First-principles data

We ran DFT-r2SCAN on V_O in a-In-Zn-O (In:Zn = 1:2) (remark: a learned potential made the glass; probably too shallow; leaves out levels buried in the valence band; some of its traps are shallow in r2SCAN, and may ionise in a larger cell) and found that its standard deviation over sites of the filled Kohn-Sham defect level (charge 0) is 0.27 eV.
We ran HISS on V_O containing one H in amorphous In_1Ga_1Zn_2O_x (remark: a learned potential made the glass; not checked against measurements; leaves out levels buried in the valence band; some of its traps are shallow in r2SCAN, and may ionise in a larger cell) and found that its standard deviation over sites of the filled Kohn-Sham defect level (charge -1) is 0.41 eV.
When a single H substituting for one O in amorphous In–Zn oxide of composition In:Zn = 2:1 is calculated with HISS (remark: a learned potential made the glass; not checked against measurements; leaves out levels buried in the valence band; some of its traps are shallow in r2SCAN, and may ionise in a larger cell), the standard deviation over sites of the filled Kohn-Sham defect level (charge -1) is 0.43 eV.
We ran DFT-HSE06 on H interstitial in an amorphous In-Zn mixed oxide (In:Zn = 1:3 by moles of metal) (remark: a learned potential made the glass; not checked against measurements; leaves out levels buried in the valence band; some of its traps are shallow in r2SCAN, and may ionise in a larger cell) and found that its standard deviation over sites of the filled Kohn-Sham defect level (charge -1, as a hydroxyl beside two trapped electrons) is 0.38 eV.
We ran HSE06 (relaxed in HSE06) on V_O in a-In-Zn-O (In:Zn = 5:1) (remark: a learned potential made the glass; probably too shallow; leaves out levels buried in the valence band; some of its traps are shallow in r2SCAN, and may ionise in a larger cell) and found that its standard deviation over sites of the filled Kohn-Sham defect level (charge 0) is 0.28 eV.
When a-In2O3 containing one V_O is calculated with DD-PBE0 (remark: a learned potential made the glass; may be too deep; leaves out levels buried in the valence band; some of its traps are shallow in r2SCAN, and may ionise in a larger cell), the standard deviation over sites of the filled Kohn-Sham defect level (charge 0) is 0.34 eV.
When hydrogen interstitial in a-InGaZnO4 is calculated with DFT-HSE06 (remark: a learned potential made the glass; not checked against measurements; leaves out levels buried in the valence band; some of its traps are shallow in r2SCAN, and may ionise in a larger cell), the standard deviation over sites of the filled Kohn-Sham defect level (charge -1, as a hydroxyl beside two trapped electrons) is 0.49 eV.
We ran DD-PBE0 on a single H substituting for one O in amorphous In–Ga oxide of composition In:Ga = 1:1 (remark: a learned potential made the glass; not checked against measurements; leaves out levels buried in the valence band; some of its traps are shallow in r2SCAN, and may ionise in a larger cell) and found that its standard deviation over sites of the filled Kohn-Sham defect level (charge -1) is 0.49 eV.
We ran HSE06 (relaxed in HSE06) on an O vacancy holding one H in amorphous Ga2O3 (remark: a learned potential made the glass; not checked against measurements; leaves out levels buried in the valence band) and found that its standard deviation over sites of the filled Kohn-Sham defect level (charge -1) is 0.49 eV.